First-principles data

We ran RPBE//rev-vdW-DF2 on the reaction SiH3OC(CH3)(CHC(CH3)(O))* → SiH2OC(CH3)(CHC(CH3)(O))* + H* on Si-terminated CoSi2(111) (remark: a lower, chelated state may have been missed; the saddle is mainly another motion than the bond's breaking; the reactant is unbound in this method, so this means little) and found that its Ea from the adsorbed reactant is 0.34 eV. We ran transition-state theory on r²SCAN+rVV10 on the reaction N-H* + Hf(NMe2)4 → N-Hf(NMe2)3* + HNMe2 (Hf(NMe2)4 = tetrakis(dimethylamido)hafnium) at a full inhibitor layer of benzotriazole (bound by benzotriazole + NH2* → C6H4N3* + NH3; 3.4 per nm²), less one molecule per cell, on amorphous Si3N4 with 4.3 NH2 and 4.3 NH per nm² (1.16 nm² cell, gas at 10 Pa) (remark: not checked against measurements; its edge-sharing tetrahedra may be unusually reactive; one patch of a glass that a learned potential made; the slab has a lower form; with estimated vibrations) and found that its Arrhenius activation energy at 250 °C, relative to the adsorbed state is 1.49 eV, its log10 of the pre-exponential factor for the reaction from the adsorbed state in s⁻¹ at 250 °C is 8.5, its decadic logarithm of the rate coefficient in s⁻¹ for reaction out of the adsorbed state at 250 °C is -5.9, its log kb (base 10, backward reaction, s⁻¹) at 250 °C is 11.7 and its log10 of the reaction probability per surface collision at 250 °C is -16.0. When the reaction O-[C3H9Si]* + MoO2Cl2 → O-MoOCl2(O[C3H9Si])* at a full inhibitor layer of (dimethylamino)trimethylsilane (bound by SiMe3(NMe2) + H* → SiC3H9* + C2H7N; 2.5 per nm²) on amorphous HfO2 with 6.7 OH per nm² (1.19 nm² cell) is calculated with rev-vdW-DF2//r²SCAN+rVV10 (remark: not checked against measurements; one patch of a glass that a learned potential made), the energy change of reaction from isolated reactants to adsorbed products is -0.85 eV. When the aqueous oxidation of the Ge-Ge bond of GeH2(OH)-GeH3 (a cluster model of germanium) by peracetic acid (3 further explicit waters, etchant at 1 mol/L, multistep oxidation) is calculated with ωB97M-V/SMD//B3LYP-D4 (remark: this method missed its lab check), the ΔE_elec of the reactant complex vs. separated reactants is -35.4 kJ mol⁻¹, the electronic energy of the first saddle point (Ge–O bond making with 4 H transfers) relative to the separated-reactant asymptote is 25.9 kJ mol⁻¹, the ΔEel(separated reactants → intermediate adduct) is -36.2 kJ mol⁻¹ and the ΔE_elec of the product complex vs. separated reactants is -422.2 kJ mol⁻¹. We ran scalar-relativistic r²SCAN on a free pair of neutral magnesium and arsenic atoms (screened-to-unscreened ratio of the internuclear potential, for the lowest state found) (remark: not checked against measurements) and found that its interatomic screening function at 0.5 Å separation is 0.0701, its interatomic screening function at 0.6 Å separation is 0.0494, its interatomic screening function at 0.7 Å separation is 0.0339, its interatomic screening function at 0.8 Å separation is 0.0230, its interatomic screening function at 0.9 Å separation is 0.0160 and its interatomic screening function at 1 Å separation is 0.0114. When an interstitial hydrogen atom adjacent to a substitutional silver dopant (Hᵢ–Ag_Si) in Si (charge state +1, total spin 1/2, approximate point group C1) is calculated with DFT-HSE06, the total spin population on the Ag atoms is 0.13 electrons, the total spin population on the H atoms is 0.03 electrons and the total spin population on the Si atoms is 0.84 electrons. We ran PBE0-D3(BJ)//ωB97X-D3(BJ) on the gas-phase dissociation InMe2(NEt2) → InMe2 + NEt2 (remark: not checked against measurements) and found that its bond dissociation energy at 0 K is 2.50 eV. When a P atom (bonded to 3 H, and to Ru of the surface) of intact adsorbed PH3 on Ru(0001) with 1 ML of H in fcc sites (coverage = 0.99/nm2) is calculated with RPBE ΔSCF on r²SCAN+rVV10 geometries (remark: its lab check passed, but had no case like this), the P 2p3/2 binding energy (referenced to the Fermi level, calibrated to one measured line) is 131.06 eV. When orthorhombic LuZn₂ (Imma) (crystal structure from r²SCAN, cell edges a, b, c in order of increasing length) is calculated with PBEsol + Boltzmann transport with a constant mean free path (remark: not checked against measurements), the transverse ordinary magnetoresistance Δρ/ρ0 (three-axis mean, B × mean free path = 100 T·nm) is 1.4 %, the transverse ordinary magnetoresistance Δρ/ρ0 (three-axis mean, B × mean free path = 1000 T·nm) is 31 %, the ordinary (orbital) longitudinal magnetoresistance averaged over three axes at a field–mean-free-path product of 100 T nm is 0.58 % and the ordinary (orbital) longitudinal magnetoresistance averaged over three axes at a field–mean-free-path product of 1000 T nm is 12 %. We ran DFT-r2SCAN on the Al vacancy on Al-terminated D023 Al3Zr(112) (most stable termination, unreconstructed) (remark: not checked against measurements; may include the magnetism of the slab's underside) and found that its ΔEf^eff vs. stoichiometric bulk at 300 °C is 1.27 eV. When the etch step (*O)3SiF + HF(g) → (*O)2SiF2 + *OH (HF breaking the Si-O back bond, with a neighbouring group of the surface as the proton's relay) on amorphous SiO₂ surface with 4.1 OH nm⁻² (Si site with initial d(Si–F) = 1.59 Å and d(Si–O) = 1.60, 1.63, 1.63 Å, 1.45 nm² supercell) is calculated with transition-state theory on r²SCAN+rVV10 (remark: this method missed its lab check on barriers; one patch of a glass that a learned potential made; one site of one small amorphous model; the reference surface relaxed to a lower form; the surface is metastable, as it has a lower form), the log10 of the reaction rate per free site (s⁻¹) from the gas at 1 Torr and 250 °C is -8.2, the log10 of the reaction rate per free site (s⁻¹) from the gas at 1 Torr and 600 °C is -4.2, the log10 of the rate constant (s⁻¹) from the adsorbed state at 25 °C is -16.0, the log10 of the rate constant (s⁻¹) from the adsorbed state at 250 °C is -3.9 and the log10 of the rate constant (s⁻¹) from the adsorbed state at 600 °C is 2.5. When the deprotonation of C₂H₆NO₂⁺ to C₂H₅NO₂ and H⁺ in aqueous solution (ligand, in any protonation state: acetohydroxamate) is calculated with ωB97M-V/C-PCM//B3LYP-D4 with no outer waters and a literature proton hydration energy (remark: the same calculation in ωB97M-V/SMD missed its lab check), the negative base-10 logarithm of the acid dissociation constant at 25 °C is -8.3. We ran DFT-r2SCAN on H migration by the interstitial mechanism in NbC (Fm-3m) (at the highest saddle for diffusion in three dimensions, H next to 4 C and 3 Nb) and found that its closest H-C contact is 1.76 Å, its closest H-Nb contact is 1.88 Å, its H offset from the nearest ideal C position is 1.63 Å and its jump length of H is 0.88 Å. When the gas-phase dissociation SiF2ClBr → SiF2Cl + Br is calculated with B2GP-PLYP-D3(BJ)//ωB97X-D3(BJ) (remark: not checked against measurements), the bond dissociation energy at 0 K is 4.08 eV. We ran DFT-r2SCAN on an O vacancy holding one H (charge +1) in Ga-Zn-O in the amorphous phase (Ga:Zn at. ratio 1:2) (remark: not checked against measurements; a learned potential made the glass; without the cell's charged background, about 0.2 eV higher per unit of positive charge; with the core hole its sign may differ; some sites include a lasting rearrangement of the glass) and found that its average over 5 defect sites of the mean initial-state O 1s core-level binding-energy shift of O atoms within 4 Å of the defect, relative to the same atoms without the defect is -0.03 eV, its initial-state O 1s binding energy shift (averaged over O atoms within 4 Å of the defect, relative to the same atoms in the defect-free structure, minimum of 5 sites) is -0.22 eV and its defect-induced change in the average initial-state 1s binding energy of the same oxygen atoms within 4 Å of the defect (maximum across 5 sites) is 0.14 eV. We ran r²SCAN-D4//ωB97X-D3(BJ) on the gas-phase ion-pair formation e⁻ + Ru(EtCp) → Ru⁺ + EtCp⁻ + e⁻ (remark: not checked against measurements; an atom's spin-orbit lowering may be too small) and found that its thermochemical threshold at 0 K is 9.03 eV. We ran B2GP-PLYP-D3(BJ)//ωB97X-D3(BJ) on gaseous Ir(iPr-amd) (name: (N,N'-diisopropylacetamidinato)iridium) and found that its singlet-to-triplet electronic energy change is 0.43 eV. We ran RPBE//r²SCAN+rVV10 on the reaction OH(surface) + HF(g) → F(surface) + H2O(g) on wurtzite ZnO(0001), hydroxylated at 5.6 bridging OH per nm², with F substituted for 5.5 OH per nm² (surface area of 1.08 nm² per cell) (remark: not checked against measurements; the polar slab has an unscreened field) and found that its coverage-averaged reaction energy, 0 → this coverage is -0.43 eV and its mean ΔE_rxn from 3.7 nm⁻² up to this coverage is -0.33 eV. We ran LAK on r²SCAN geometries on a Zn atom (neighbours O at 1.99, 2.03, 2.05, 2.12 and 2.21 Å; nearest metal Ga at 2.97 Å; 4.72 Å from the defect) at an O vacancy (charge +1; the missing O was bonded to 2 Ga and 1 Zn; nearest metals Ga at 1.7 Å, Ga at 2.9 Å, Zn at 3.0 Å, Ga at 3.0 Å and Ga at 3.7 Å) in Ga-Zn-O in the amorphous phase (Ga:Zn at. ratio 1:1) (remark: a learned potential made the glass; this form is never the stable one in HSE06) and found that its s contribution to the local spin moment in the PAW sphere is 0.003 electrons, its on-site p spin magnetisation within the PAW radius is 0.001 electrons and its d contribution to the atomic spin moment inside the PAW sphere is 0.001 electrons. We ran DFT-r2SCAN on an O atom (bonded to 4 In and 1 Zn; 2.96 Å from the defect) at interstitial H (charge +1; as a hydroxyl; nearest metals In at 2.4 Å, Zn at 2.5 Å, In at 2.6 Å, Zn at 2.9 Å and In at 3.2 Å) in In-Zn-O in the amorphous phase (In:Zn at. ratio 5:1) (remark: not checked against measurements; a learned potential made the glass; without the cell's charged background, about 0.2 eV higher per unit of positive charge; with the core hole its sign may differ) and found that its initial-state ΔBE(O 1s) vs. the O mean in the defect-free film is 0.02 eV and its O 1s BE shift (initial state only, same atom, defective minus pristine) is 0.05 eV. When the transition state of the gas-phase silylation Mo(N(CH3)2)4 + SiH4 → Mo(N(CH3)2)3(SiH3) + HN(CH3)2 (reaction in the triplet state) is calculated with ωB97X-D3(BJ), the forming H–N bond length is 1.41 Å and the Mayer bond order of the incipient H···N bond is 0.24. When an O atom (bonded to 4 In; 2.94 Å from the defect) at an O vacancy (charge 0; the missing O was bonded to 2 In, 1 Ga and 1 Zn; nearest metals Ga at 1.6 Å, In at 1.7 Å, Zn at 2.1 Å, In at 2.5 Å and In at 3.5 Å) in a-InGaZnO (In:Ga:Zn = 2:3:1) is calculated with DFT-r2SCAN (remark: such values missed their lab check; a learned potential made the glass), the ¹⁷O quadrupole coupling C_Q (eQV_zz/h) is -2.22 MHz and the electric-field-gradient (EFG) asymmetry η is 0.50. We ran DFT-r2SCAN on wurtzite GaN carrying Be on the cation sublattice at 8.33% site occupancy and O on the anion sublattice at 8.33% site occupancy (cell and ions relaxed to zero stress, one Ga₄₄Be₄N₄₄O₄ SQS cell, single ferroelectric domain) (remark: not checked against measurements) and found that its C11 is 302 GPa, its C12 is 98 GPa, its C13 is 78 GPa, its C33 is 386 GPa and its C44 is 92 GPa. We ran r²SCAN+rVV10 on oxygen-doped wurtzite Ga₀.₇₅Sc₀.₂₅N (6.25% of the anion sites) with 2.08% compensating cation vacancies (zero stress, one Ga₃₅Sc₁₂N₄₅O₃ special quasirandom structure (SQS)) and found that its effective coordination number of Ga is 4.0, its mean bond length of gallium atoms is 1.951 Å, its effective coordination number of Sc is 4.0, its mean bond length of scandium atoms is 2.066 Å, its effective coordination number of N is 3.9 and its mean bond length of nitrogen atoms is 1.976 Å. When the gas-phase reaction BMe2(NEt2) → BMe2(NHEt) + C2H4 is calculated with ωB97M-V//PBE0-D3(BJ) (remark: not checked against measurements), the enthalpy of reaction at 298 K is 73.2 kJ mol⁻¹, the G(products) − G(reactants) at 298 K and 1 bar is 22 kJ mol⁻¹, the G(products) − G(reactants) at 500 K and 1 bar is -14 kJ mol⁻¹ and the G(products) − G(reactants) at 700 K and 1 bar is -49 kJ mol⁻¹. We ran transition-state theory on r²SCAN+rVV10 on the reaction Hf(NMe2)4 → C8H23HfN4* + H* (by C-H scission; Hf(NMe2)4 = tetrakis(dimethylamido)hafnium) at a full inhibitor layer of 1,2-ethanedithiol (bound by ethanedithiol → C2H4* + 2 S* + H2; 2.0 per nm²), less one molecule per cell, on W(110) (clean surface) (1.48 nm² surface unit cell, gas-phase pressure of 10 Pa) (remark: not checked against measurements; with estimated vibrations) and found that its Arrhenius activation energy at 250 °C, relative to the adsorbed state is 0.22 eV, its log10 of the pre-exponential factor for the reaction from the adsorbed state in s⁻¹ at 250 °C is 13.1, its decadic logarithm of the rate coefficient in s⁻¹ for reaction out of the adsorbed state at 250 °C is 11.0, its log kb (base 10, backward reaction, s⁻¹) at 250 °C is 8.5 and its log10 of the reaction probability per surface collision at 250 °C is 0.0. When thermal ALD of Ir on Ir(111) from Ir(CH2CHCH2)3, then H2O (doses: 10 Pa for 2 s then 100 Pa for 10 s, with 5 s purges) is calculated with a mean-field microkinetic model on r²SCAN+rVV10//rev-vdW-DF2 (worse than guessing on published processes) (remark: this model missed its lab check; the precursor already loosens a ligand as it lands; the model has no sink for the precursor's carbon, so any that stays limits growth; no growth of Ir, with solid C favoured; that may be false, as this functional puts deposition too far uphill; not yet steady), the net growth per cycle (GPC) of Ir at 100 °C is 0.00 atoms/nm². When an O atom (neighbours Ga at 1.85 Å (which has 4 O), Zn at 1.95 Å (4 O), In at 2.09 Å (4 O); 3.35 Å from the defect) at an O vacancy (charge 0; the missing O was bonded to 1 In, 2 Ga and 1 Zn; nearest metals Ga at 1.6 Å, In at 1.6 Å, Zn at 1.9 Å, Ga at 3.2 Å and Ga at 3.2 Å) in amorphous In-Ga-Zn oxide (In:Ga:Zn = 1:2:1) is calculated with DFT-r2SCAN (remark: not checked against measurements; a learned potential made the glass; includes a lasting rearrangement of the glass; with the core hole its sign may differ), the initial-state ΔBE(O 1s) vs. the O mean in the defect-free film is -0.55 eV and the O 1s BE shift (initial state only, same atom, defective minus pristine) is -0.56 eV. When Sn interstitial within a freestanding 1T-SnS₂ monolayer is calculated with rev-vdW-DF2, the thermodynamically stable charge state with the Fermi level at mid-gap is 1 e. We ran ωB97M-V/SMD//B3LYP-D4 with no outer waters on [Ce(H₂PO₄)(H₂O)₇]²⁺(aq) (square antiprismatic, doublet, ligand bound by 1 phosphoryl O, protonated at phosphoryl O ×2; ligand, in any protonation state: phosphate) and found that its Wiberg bond order from Ce to the ligand's phosphoryl O is 0.51, its lowest Ce–O(H2O) WBI is 0.25 and its maximum Ce–OH₂ Wiberg bond index is 0.32. When a single Al adatom at a B-type step on Al(111) with Si in every other edge site is calculated with transition-state theory on r²SCAN+rVV10 (remark: this method missed its lab check on barriers; the added element's arrangement is assumed; the prefactor is assumed, and may be tenfold off), the exchange rate per path for step descent at 25 °C is 1.4e+11 s⁻¹. We ran DFT-r2SCAN on copper interstitial in amorphous SiOCN with 11% hydrogen (charge state q = +1, arithmetic mean over cells) (remark: not checked against measurements; the glass is a bond-switching model) and found that its activation barrier for moving 10 Å from the ground-state site is 1.25 eV.